Simulation summary

DFT-PBEsol predicts that Al6Cu4IrRu (P2/m) has a theoretical density of 7.012 g/cm^3, a mean nearest-neighbour distance of 2.495 Å, a lattice parameter along the a axis of 4.978 Å, a length of lattice vector b of 4.695 Å, a cell parameter along the c axis of 7.187 Å and a conventional-cell β of 90.02 degrees. PBE+D3(BJ) predicts that Pt3SSe5 (P3m1) has a lattice parameter along the a axis of 3.741 Å, a cell parameter along the c axis of 14.34 Å, a theoretical density of 9.675 g/cm^3, a mean nearest-neighbour distance of 2.501 Å, a shortest Se–X distance (X in the first shell) of 2.508 Å and a longest center-to-vertex distance in the Se coordination polyhedron of 2.520 Å. DFT-PBE predicts that LiCl (F-43m) has an energy difference ΔE vs. the rock salt (B1) structure of -19.08 meV atom⁻¹. DFT (LDA) gives HgZn (P4/mmm) an electronic DOS in a window of about ±0.2 eV centered on the Fermi energy of 0.270 states/eV per atom, a G_Hill of 8.02 GPa, an aggregate Young's modulus Y (VRH) of 23.25 GPa, an elastic tensor component C11 of 78.03 GPa, an elastic tensor component C12 of 69.64 GPa and an elastic tensor component C13 of 68.27 GPa. DFT-PBEsol predicts that HfO8TiV2 (C222) (under biaxial strain of -1.5% in the (010) plane, other dimensions fixed) has a magnetic moment of 0.2 Bohr magnetons per atom. DFT-PBEsol predicts that Bi2GaInO6 (P-6m2) has a V/N of 14 Å^3/atom. r2SCAN+rVV10 predicts that a sheet of W2Se3S (+2% biaxial strain in its plane) (remark: doubtful) has a hole effective mass (harmonic mean over directions) of 2.204 m_e. DFT-PBE predicts that MnBr2 (manganese bromide) (P-3m1) (with the lattice vectors of CoBr2) has a magnetic moment of 1.7 Bohr magnetons per atom.